Calculated properties

Task: estimate the r²SCAN+rVV10 result for Cr2SiBi in P-1.
Answer: formation energy -0.1 eV per atom